First-principles data

With r²SCAN+rVV10, we obtain for a surface Ru atom (bonded to 9 Ru, and to O of the adsorbate; 1.2 Å below the adsorbate-free surface's top heavy atom) beside intact adsorbed (3-aminopropyl)triethoxysilane on Ru(0001) with a quarter monolayer of atomic oxygen adsorbed at hcp hollows in a (2×2) arrangement (coverage 0.57 per nm²) a shortest bond length Ru-Ru of 2.58 Å, a longest bond length Ru-Ru of 2.72 Å and a bond length Ru-O (to the adsorbate) of 2.42 Å.